We ran HSE06 hybrid DFT on cubic perovskite MgKH3 (uniaxially strained by -2.25% along [111], zero transverse strain) and found that its theoretical electronic band gap is 3.70 eV. When cristobalite-type BPO4 [I-4] is calculated with HSE06@PBE, the theoretical electronic band gap is 9.41 eV.